NTe in Cmcm; r2SCAN+D3(BJ); DOS within ~0.4 eV of E<sub>F</sub> 0.206 states/eV per atom
InBPSb in Pmmm; PET-OMAD-S (machine-learned potential) (remark: without LO-TO splitting); maximum zone-center phonon frequency (no LO-TO splitting) 291 cm^-1
PtCoNi<sub>2</sub>Si<sub>8</sub> in R-3m, at 6 GPa; r²SCAN; DOS within ~0.4 eV of E<sub>F</sub> 0.174 states/eV per atom
YAgCuSn in F-43m, lattice parameters set to YAgCuPb values; WC (remark: doubtful); Fermi velocity averaged over the Fermi surface 8.407 10⁵ m/s
Cs2RbIrO6 in Fm-3m; SOGGA11-X; computed band gap 3.22 eV
La<sub>3</sub>Au<sub>2</sub>Sn<sub>4</sub> in C2/m; r²SCAN; elastic Debye temperature θ<sub>D</sub> 215.2 K
Ge<sub>6</sub>STe<sub>5</sub> in C2/m; MACE-MPA-0 (machine-learned potential); formation energy from the elements -0.10 eV/atom
LaOsAl4 in Pmma; WC; DOS within ~0.4 eV of E<sub>F</sub> 0.418 states/eV per atom